Compound & Symmetry & Functional & Result \\
\hline
KNaNp2Br8 & P-1 & r2SCAN+rVV10 & magnetization 0.22 T \\
Mg$_6$Co$_2$In & #71 & r2SCAN meta-GGA & magnetization 0.17 T; spin polarization of the density of states at the Fermi level -14 % \\
ScCrO$_2$Cl$_2$ & #25 & r2SCAN+U+rVV10 & magnetization 0.34 T \\
EuNi$_4$B & #191 & r2SCAN meta-GGA & magnetization 1.02 T; spin polarization of the density of states at the Fermi level 66 % \\
RbMnVO4 & P63 & r2SCAN+U & magnetization 0.24 T \\
Eu$_3$FeO$_6$ & #36 & r2SCAN+U & magnetization 1.07 T \\
FePt$_4$Au & #123 & r2SCAN meta-GGA & magnetization 0.54 T; spin polarization of the density of states at the Fermi level -27 % \\
Ti$_2$Co$_3$Ge$_2$ & #160 & r2SCAN meta-GGA & magnetization 0.13 T; spin polarization of the density of states at the Fermi level 100 % \\
V$_3$Ru$_4$Ge & #47 & r2SCAN meta-GGA & magnetization 0.24 T; spin polarization of the density of states at the Fermi level 72 % \\
Tl$_4$Ce$_3$ScS$_8$ & #166 & r2SCAN+rVV10 & magnetization 0.082 T \\
C$_{22}$H$_{22}$CuN$_8$O$_4$ & #2 & r2SCAN+rVV10 & magnetization 0.021 T \\
Nb$_3$CrGa$_2$C$_2$ & #156 & r2SCAN meta-GGA & magnetization 0.24 T; spin polarization of the density of states at the Fermi level 16 % \\
WFe3 & Immm & r2SCAN meta-GGA & magnetization 1.44 T; spin polarization of the density of states at the Fermi level 12 % \\
Li4Sc3USe8 & R-3m & r2SCAN meta-GGA & magnetization 0.10 T; spin polarization of the density of states at the Fermi level 88 % \\
CrFe$_2$Ni$_2$ & #2 & r2SCAN meta-GGA & magnetization 0.73 T; spin polarization of the density of states at the Fermi level -37 % \\
TaWSe$_4$ & #187 & r2SCAN+rVV10 & magnetization 0.064 T; spin polarization of the density of states at the Fermi level -29 % \\
RhPt$_6$Ga & #69 & r2SCAN meta-GGA & magnetization 0.076 T; spin polarization of the density of states at the Fermi level 10 % \\
K$_2$UPuS$_4$ & #10 & r2SCAN+rVV10 & magnetization 0.43 T; spin polarization of the density of states at the Fermi level 100 % \\
K$_3$Ce$_2$PaSe$_6$ & #12 & r2SCAN+rVV10 & magnetization 0.13 T; spin polarization of the density of states at the Fermi level 98 % \\
Ni$_5$Pt$_4$ & #139 & r2SCAN meta-GGA & magnetization 0.57 T; spin polarization of the density of states at the Fermi level -65 % \\
Ni$_4$RhPt$_7$ & #2 & r2SCAN meta-GGA & magnetization 0.50 T; spin polarization of the density of states at the Fermi level -53 % \\
BiV5O10 & C2/m & r2SCAN+U & magnetization 0.45 T \\
BaSrCa$_2$Ni & #123 & r2SCAN meta-GGA & magnetization 0.030 T; spin polarization of the density of states at the Fermi level -42 % \\
NaCe3Br8 & R-3m & r2SCAN+U & magnetization 0.13 T; spin polarization of the density of states at the Fermi level 100 % \\
Ba$_2$NiPt$_4$Sn$_3$ & #115 & r2SCAN meta-GGA & magnetization 0.054 T; spin polarization of the density of states at the Fermi level -8 % \\
K$_2$MnUTe$_4$ & #10 & r2SCAN+rVV10 & magnetization 0.30 T; spin polarization of the density of states at the Fermi level 100 % \\
Ra$_2$MnB$_6$O$_{12}$ & #148 & r2SCAN+U & magnetization 0.23 T \\
VFe4 & P42/m & r2SCAN meta-GGA & magnetization 1.49 T; spin polarization of the density of states at the Fermi level -3 % \\
Cs$_2$GaNpBr$_6$ & #12 & r2SCAN+U & magnetization 0.12 T \\
MnCo5 & Cmmm & r2SCAN meta-GGA & magnetization 2.15 T; spin polarization of the density of states at the Fermi level -55 % \\
Ba$_3$Sr$_2$InAl$_5$ & #187 & r2SCAN meta-GGA & magnetization 0.020 T; spin polarization of the density of states at the Fermi level -14 % \\
Mn2FeAlO6 & P1 & r2SCAN+U & magnetization 0.36 T \\